Computed values

HSE06 hybrid DFT predicts that an Ir atom occupying a Bi lattice site in rhombohedral dibismuth triselenide has a d_min(Ir–Se), q = 0 of 2.51 Å and an Ir dopant offset from the lattice site at q = 0 of 0.33 Å.